Simulation summary

formula  symmetry  case  functional  remark  result  experiment
Pt2CuB  Imma  -  HSE12s  -  calculated band gap 0.00 eV  -
Ag2B2TeS2Se  C2  -  TPSS  -  formation energy from the elements -0.06 eV atom⁻¹  -
Sc2Ag3  I4/mmm  -  HSE06  -  density of states within about 0.2 eV of the Fermi energy 0.478 states/eV per atom  -
Cu2InGaSe4  I-4  +2% uniaxial strain along [110]  HSE06  -  calculated band gap 1.05 eV  -
Cu2HgSnS2Te2  Fmm2  -  HISS  doubtful  calculated band gap 0.77 eV  -
Re2CoGa  F-43m  on the lattice of Mn2CoGa  r2SCAN  -  mean nearest-neighbour distance 2.552 Å; average nearest-neighbor distance at the 8-coordinate Re site 2.552 Å  -
Cu2GaAlSe4  I-4  -  HSE06  -  calculated minimum direct energy gap 1.786 eV  -
PbZn3Se3Te  R3m  on the lattice of CdZn3Se3Te  r2SCAN  -  lowest ω_opt(Γ) (< 0 if imaginary) -27.55 cm⁻¹  -
Na2LiRhH6  P-3m1  -  PBEsol  without LO-TO splitting  top zone-centre optical mode 1894 cm⁻¹  -
BaTl2S2Se2  Cccm  -  MACE-MPA-0 (machine-learned potential)  without LO-TO splitting  top zone-centre optical mode 274 cm⁻¹  -
SnSi7C8  P-4m2  -  HSE06  -  calculated band gap 1.92 eV  -
Sc2InYN4  P4mm  -  PBEsol  -  bulk modulus K 182 GPa  -
Sr2ScBiO6  I4/m  -  PBEsol  -  atomic volume 13.7 Å3/atom  -
Rb2TeCl6  I4/m  -  LDA  -  Hill shear modulus 9.37 GPa; VRH-averaged elastic modulus E 24.62 GPa; elastic tensor component C11 37.88 GPa; elastic tensor component C12 11.92 GPa; elastic tensor component C13 17.82 GPa; elastic tensor component C33 28.30 GPa  -
ZrPdNiGe  F-43m  -  PBEsol  -  formation energy from the elements -0.57 eV atom⁻¹  -
Mg2CdO3  Pmmm  -  TASK  -  calculated minimum direct energy gap 3.301 eV  -
WCo3Cu2  P4/mmm  -  r2SCAN  doubtful: it relaxed to a cell whose proportions differ from the given one's by over 8%  atomic volume 12.1 Å3/atom  -
YHfTaO6  P4_2nm  -  r²SCAN+D3(BJ)-ATM  -  lowest ω_opt(Γ) (< 0 if imaginary) 69.65 cm⁻¹; relative permittivity εr (electronic contribution, averaged over directions) 4.422; long-wavelength index of refraction (isotropic average) 2.103; Δn (ne − no) 0.090  -
Ga3NAs2  Imm2  -  r2SCAN  -  density of states within about 0.4 eV of the Fermi energy 0.026 states/eV per atom  -
Ba3CaSe4  Cmmm  -  PBEsol  -  hole effective mass mh* harmonically averaged over directions 0.431 m₀; Hill shear modulus 24.21 GPa; VRH-averaged elastic modulus E 61.00 GPa; νH 0.260; longitudinal wave speed cL in a polycrystal 3.912 km/s; transverse elastic wave velocity in the polycrystal 2.228 km/s  -
NaAgF2  P2_1/m  +1% uniaxial strain along [100]  CHGNet 0.3.0 (machine-learned potential)  -  atomic volume 14.4 Å3/atom  -
ScGaAl2N4  P3m1  -0.5% uniaxial strain along [0001]  HSE06+BSE  -  lowest direct exciton binding energy 0.356 eV; lowest optically allowed excitonic transition energy 3.982 eV; refractive index at 589 nm including excitonic effects 2.414  -
YRh2PtB  P4/mmm  -  r²SCAN-L  -  formation energy from the elements -0.84 eV atom⁻¹  -
33R-SiC  -  +0.5% biaxial strain in the (11-20) plane  PBEsol  -  lowest ω_opt(Γ) (< 0 if imaginary) 81.44 cm⁻¹; relative permittivity εr (electronic contribution, averaged over directions) 7.207; long-wavelength index of refraction (isotropic average) 2.685  unstrained SiC (phase not stated): electronic permittivity = 6.7 (approximate); unstrained SiC (α, wurtzite, P63mc): refractive index = 2.7 (at 420 nm, close to the bandgap wavelength)
Ni2Pt2Al  C2/m  -  MACE-MPA-0 (machine-learned potential)  -  atomic volume 13.4 Å3/atom  -
K2Mg2SbBi  P4mm  -  PBEsol  -  conduction-band effective mass 0.10 m₀  -
MgCd2Se3  Cc  -  PET-OMat-S (machine-learned potential)  -  ω_max(Γ) of the simulation cell 272.8 cm⁻¹; excess enthalpy over a mechanical mixture of F-43m CdSe and F-43m MgSe 1.016 meV per atom  -
Cd3Zn2Se2Te3  R3m  +1.5% biaxial strain in the (0001) plane  HSE06  without LO-TO splitting  top zone-centre optical mode 215 cm⁻¹  -
MnNi7  Fm-3m  -2.25% biaxial strain in the (001) plane  MEAM (force field)  without LO-TO splitting  top zone-centre optical mode 346 cm⁻¹  -
double perovskite Sr2AlNbO6  -  -  PBEsol  -  Hill shear modulus 112.6 GPa; VRH-averaged elastic modulus E 279.6 GPa; elastic tensor component C11 318.4 GPa; elastic tensor component C12 111.5 GPa; elastic tensor component C44 119.2 GPa  -
CsRbAl2S4  C2  -  r2SCAN  -  lowest ω_opt(Γ) (< 0 if imaginary) 36.17 cm⁻¹; relative permittivity εr (electronic contribution, averaged over directions) 3.235; long-wavelength index of refraction (isotropic average) 1.799  -
Sc6AgAuIn4  I4/mmm  -  PET-MAD-S 1.6 (machine-learned potential)  -  bulk modulus K 70 GPa  -